Simulation summary

[GGA-PBE] Cs2SrOsO6 (Fm-3m): magnetic moment per atom = 0.00 Bohr magnetons per atom
[r²SCAN+U] NaFeGe2O6 pyroxene: theoretical density = 4.51 g/cm^3
[r²SCAN+D4] LuOCl (P4/nmm): theoretical density = 7.87 g/cm^3, formation energy ΔEcp relative to the most competing phases = 60 meV/atom
[HSE] CsNbF6 (P63/mmc): calculated band gap = 7.88 eV
[r²SCAN+U] gaspéite (NiCO3): calculated band gap = 4.06 eV
[GGA-PBE] TiWB4 (Immm): theoretical density = 8.81 g/cm^3, cohesive energy Ec = 7.09 eV/atom, electronic DOS g(EF) = 0.33 per eV per atom
[GGA-PBE] Ir4Cu2B3 (Amm2): volume per atom = 11.5 A^3/atom
[PET-MAD, by classical dynamics at 300 K] GeSi2O6 (Cm), temperature: 1200: coefficient of linear thermal expansion (CLTE) at 300 K from MD simulations using a universal machine-learning potential = 15.1 ppm/K
[r²SCAN] Ca4Al2Si2O11 (C2): elastic shear modulus = 89 GPa, Young's modulus E = 223 GPa
[HSEsol] Zr3Te2S2Cl4 (P2): magnetic moment per atom = 0.00 Bohr magnetons per atom
[r²SCAN+rVV10] TlSBr7 (R3): theoretical density = 3.88 g/cm^3, cohesive energy Ec = 1.98 eV/atom
[r²SCAN] NaEuW2O6 (Imm2): E_f = -2.44 eV/atom
[r²SCAN] TaNF (Pmmn): magnetic moment per atom = 0.00 Bohr magnetons per atom
[GGA-PBE] LiScGe (P-62m): E_f = -0.68 eV/atom
[r²SCAN] ScRuRhSb (F-43m): magnetic moment per atom = 0.25 Bohr magnetons per atom
[r²SCAN+rVV10] PbS2O7 (C2/c): theoretical density = 4.82 g/cm^3, formation energy ΔEcp relative to the most competing phases = 28 meV/atom, cohesive energy Ec = 4.37 eV/atom
[GGA-PBE] CeIr3 (Pm-3m): magnetic moment per atom = 0.00 Bohr magnetons per atom
[r²SCAN+rVV10] LiCuFe2Se4 (Pc): magnetic moment per atom = 0.00 Bohr magnetons per atom
[r²SCAN+U] LiURuO6 (P-31c): largest atomic magnetic moment = 1.49 μB, saturation magnetization = 0.00 T, ferromagnetic stabilization energy relative to the lowest competing magnetic order = -22 meV per magnetic atom
[r²SCAN] MgSO4 (Pnma): electronic part of the relative permittivity at the r²SCAN level = 2.47
[r²SCAN+U] KMn6O12 (P-1): volume per atom = 14.9 A^3/atom
[r²SCAN] MnO(SeO3) (P21/m): theoretical density = 4.46 g/cm^3, formation energy ΔEcp relative to the most competing phases = 126 meV/atom, cohesive energy Ec = 4.13 eV/atom; vs measured: MnO(SeO3) (α, NiSO4 type, Cmcm): density = 4.175 g/cm³ (X-ray density)
[GGA-PBE] NdTiN2 (R-3m): E_f = -1.34 eV/atom
[HSE] CsAlH2 (Cmcm): magnetic moment per atom = 0.00 Bohr magnetons per atom
[r²SCAN] Sr2BC2N2(CN) (P2_1/m): theoretical density = 2.97 g/cm^3, formation energy ΔEcp relative to the most competing phases = 464 meV/atom, cohesive energy Ec = 5.62 eV/atom
[HSE] Fe2Al3S7 (P1): calculated smallest valence-to-conduction band separation at the same k-point = 2.57 eV
[HSE06+D3] TlCu2O2 (Imma): E_f = -0.53 eV/atom
[GGA-PBE] Er2Ir3PtSi4 (P-4m2): volume per atom = 16.8 A^3/atom
[PBE+U] NiVO(PO4) (C2/c): theoretical density = 4.05 g/cm^3
[r²SCAN+rVV10] MnSb2Se4 (C2/m): magnetic moment per atom = 0.00 Bohr magnetons per atom
[HSE] Li2PtI6 (R-3): calculated band gap = 1.67 eV
[r²SCAN] Ti2Cu5In (P4/mmm): theoretical density = 7.75 g/cm^3, cohesive energy Ec = 3.86 eV/atom, electronic DOS g(EF) = 0.69 per eV per atom